Q: What does PET-OMat-S (machine-learned potential) give for the (010) surface plane of marcasite FeTe2 (space group Pnnm) (slab thickness = 12.2 Å)?
A: The surface energy is 0.7 J/m2.